| Compound | Symmetry | Method | Result |
|---|---|---|---|
| NbVSi2 | #47 | optB88-vdW | computed band gap 0.00 eV |
| KSr2AsI2 | P-6m2 | PET-OMAD-S (machine-learned potential) | compression modulus 22 GPa |